First-principles data

Compound & Case & Functional & Remark & Result \\
\hline
Al_4 cluster on a 1T-HfS2 monolayer & unreacted with the surface & PBEsol & the same calculation in r2SCAN+rVV10 missed its lab check; the flat form isn't level & energy of the heaped or upright form less the flat-lying form -0.18 eV \\
adsorbate-free β-Si3N4(0001) & surface Si atom (bonded to 4 N; 0.6 Å below the adsorbate-free surface's top heavy atom) beside reacted SF6 (split into F2S (on N) and 4 × F (on Si)), coverage 0.67 per nm² & PBEsol ΔSCF on r²SCAN+rVV10 geometries & its lab check passed, but had no case like this; the surface is metastable, as it has a lower form; other products may be lower & core-level Si 2p3/2 binding energy (from the vacuum level of the adsorbate-free surface, calibrated to one measured line) 107.35 eV; core-level Si 2p3/2 binding-energy shift (relative to the substrate's own line) 0.63 eV \\
bare Mo(110) slab & C atom (bonded to 3 H and F) of intact adsorbed CH3F, coverage 0.89 per nm² & PBEsol ΔSCF on r²SCAN+rVV10 geometries & not checked against measurements & core-level C 1s binding-energy shift (relative to C bonded to 3 H and F in gaseous CH3F, after adding the adsorbate-free surface's work function) -1.99 eV \\
corundum (Al2O3) & Hf_Al-Ca_Al associate, in its lowest form at each charge & HSE06 & the supercell may bias an open shell's anisotropy; not checked against measurements & lowest principal value of the elastic dipole (positive if it expands the crystal) (charge +1, Fermi level at the valence band top) 34.7 eV; middle principal value of the elastic dipole (positive if it expands the crystal) (charge +1, Fermi level at the valence band top) 36.0 eV; highest principal value of the elastic dipole (positive if it expands the crystal) (charge +1, Fermi level at the valence band top) 39.9 eV \\
amorphous Ga-Zn mixed oxide with a molar Ga-to-Zn ratio of 2:1 & O atom (bonded to 1 Ga and 2 Zn at 1.83 to 1.95 Å), defect-free, quenched sample 6 & LAK on r²SCAN geometries & such values missed their lab check; a learned potential made the glass & quadrupole coupling C_Q of ¹⁷O 3.69 MHz \\
product complex of the gas-phase protolysis Ir(acac)(CO)2 + PH3 → Ir(PH2)(CO)2 + Hacac & singlet; Hacac: acetylacetone (enol), acac: acetylacetonate & ωB97X-D3(BJ) & - & entropy at 298 K and 1 bar relative to the separated reactants -130.0 J/(mol K); total Hirshfeld charge on the first reactant's atoms 0.05 e \\
reaction 1/4 [CuCl]4(g) + 1/2 HCOOH(g) → Cu(s) + 1/2 CO2(g) + HCl(g) & - & ωB97M(2) with measured sublimation enthalpies & the same calculation in ωB97M-V missed its lab check & reaction enthalpy at 298 K 0.15 eV \\
AlN(10-10) with every surface Al capped by one NH2 and every surface N by one H & reaction N-AlEt2* + NH2 → N-AlEt(CH2CH2)* + NH3 (hydrogen abstraction by a radical; following N-H* + AlEt3 → N-AlEt2* + C2H6; the grafted Al is bonded to one N and one NH2 of the surface), 0.93 nm² cell & HSE06-D3(BJ)//r²SCAN+rVV10 & not checked against measurements; no other adsorption site was searched & adsorption energy before reaction (negative if bound) -0.36 eV \\